According to SG4, CuAg$_3$Nb$_4$O$_{12}$ in P1 (remark: doubtful: it includes the strain energy of another functional's geometry) has an excess enthalpy over a mechanical mixture of P21/c CuNbO$_3$ and P21/c AgNbO$_3$ of 16.14 meV atom⁻¹.
At the SG4 level, Cu3AgNb4O12 in P1 (remark: doubtful: it includes the strain energy of another functional's geometry) shows an excess enthalpy over a mechanical mixture of P21/c CuNbO$_3$ and P21/c AgNbO$_3$ of 15.28 meV atom⁻¹.
At the optB86b-vdW level, CuAgNb2O6 in P21 (remark: doubtful: it includes the strain energy of another functional's geometry) shows an excess enthalpy over a mechanical mixture of P21/c CuNbO$_3$ and P21/c AgNbO$_3$ of 20.75 meV atom⁻¹.